Simulation summary

According to PBEsol+DMFT at 600 K with no U on the anions, monoclinic CaFeTeO6 in C2 (double counting: following, bands: pbesol, kelvin: 600, wavelength: 633) has a paramagnetic band gap in the DMFT optical calculation of 0.5 eV, a R(633 nm) from DMFT of 16 %, an α_DMFT(λ = 633 nm) of 1.4 per μm, a threshold energy hν for an absorption coefficient of 5 per μm (insulator, DMFT) of 2.3 eV and a DMFT solar absorptance of an insulating film 200 nm thick of 39 %.